First-principles data

non-crystalline InGaZnO₄ formed by cooling at 270 kelvin per picosecond, In atom (bonded to 4 O; 3.07 Å from the defect) at interstitial H (charge -1; as H on metal; nearest metals Zn at 1.7 Å, In at 1.9 Å, Ga at 2.9 Å, In at 3.1 Å and Ga at 3.5 Å) by DFT (r2SCAN) (remark: such values missed their lab check, which had only other elements; a learned potential made the glass; usually not the lowest form at this charge; includes a lasting rearrangement of the glass; the sign means little, as η is near 1) → ¹¹⁵In NMR quadrupolar coupling parameter C_Q -225 MHz, EFG tensor asymmetry 0.99